Task: estimate the PBEsol result for BST 50/50 (Fm-3m) (+3% [111] uniaxial strain).
Answer: electron effective mass m* 0.56 m_e

Task: estimate the GFN1-xTB (tight binding) result for SnSi5Ge6 (Cm) (remark: doubtful: the gap is so narrow that the bands may be inverted).
Answer: electron effective mass m* 0.30 m_e

Q: What does PBE give for KBi2TaO6 (P4mm)?
A: The electron effective mass m* is 0.43 m_e.

Task: estimate the LAK result for PbCaZr2O6 (P4/mmm).
Answer: electron effective mass m* 0.71 m_e

Task: estimate the PBE result for In2GaAl4P7 (Imm2) (-0.5% biaxial strain in the (001) plane) (remark: doubtful).
Answer: electron effective mass m* 0.35 m_e

Q: What does LDA give for PbSnTi2O6 (P4/mmm) (remark: doubtful)?
A: The electron effective mass m* is 0.64 m_e.

Task: estimate the PBE result for MgHg3S3Se (Pm) (remark: doubtful: the gap is so narrow that the bands may be inverted).
Answer: electron effective mass m* 0.04 m_e

Q: What does r2SCAN give for ordered In0.25Ga0.75N (P3m1)?
A: The electron effective mass m* is 0.14 m_e.

Q: What does PBEsol give for GaAl2As3 (Imm2) (remark: doubtful)?
A: The electron effective mass m* is 0.32 m_e.

Q: What does r²SCAN+rVV10 give for HfGeTi2O8 (Pmm2) (-1% (001) biaxial strain)?
A: The electron effective mass m* is 0.57 m_e.

Task: estimate the PBEsol result for BaSrF2Cl2 (R-3m).
Answer: electron effective mass m* 1.04 m_e

Q: What does r2SCAN give for TiSn4S8Se2 (P3m1) (remark: doubtful)?
A: The electron effective mass m* is 0.54 m_e.